DFT results

PET-OMat-S (machine-learned potential) predicts that Nb2Mo2WAl (Cm) has a Voigt–Reuss–Hill shear modulus of 62.17 GPa, a polycrystalline Young's modulus (Hill) of 168.5 GPa, a max. Γ phonon freq. (computed cell) of 308.8 cm⁻¹, an energy relative to the composition-weighted average of Mo4WAl and Nb4WAl in their C2/m forms of 4.164 meV per atom, a Poisson's ratio (Hill) of 0.355 and a longitudinal wave speed c_L in a polycrystal of 5.323 km s⁻¹.

HSE06 hybrid DFT gives the (110) face of Y3Cu4Zn2 (C2/m) (11.6 Å thick) a density of states within about 0.2 eV of the Fermi energy of 0.588 states/eV per atom.

r2SCAN meta-GGA gives a neutral Mn-on-Cr antisite in CrMn2Si (P4/mmm) (32-atom cell) (remark: doubtful) a density of states within about 0.4 eV of the Fermi energy of 0.624 states/eV per atom, a degree of spin polarisation around E_F of 55.99 %, a total magnetization of the cell of 1.712 μB and a largest single-site spin moment (m_max) of 2.709 μB.

r2SCAN+SOC predicts that a neutral Ru vacancy (next to 8 Al) in RuCoAl2 (Pmm2) (calculated in a cell of 24 atoms) has a density of states within about 0.4 eV of the Fermi energy of 0.478 states/eV per atom.

mBEEF gives a neutral Na self-interstitial in Na2FeGeS4 (I-4) (calculated in a cell of 32 atoms) a total magnetization of the cell of 15 μB and a largest single-site spin moment (m_max) of 3.387 μB.

DFT-LDA gives the (100) surface of Ni3Cu4 (C2/m) (12.3 Å film) (remark: doubtful: it includes the strain energy of another functional's geometry) a γ_surf of 2.35 J/m².

DFT (PBEsol) gives the (001) face of Au3Ga2Al (Pmmn) (5.2 Å thick) a γ_surf of 0.76 J/m².

PET-OMat-S (machine-learned potential) gives RbScTe2 (R-3m) (remark: without LO-TO splitting) a maximum zone-center phonon frequency (no LO-TO splitting) of 224 cm⁻¹.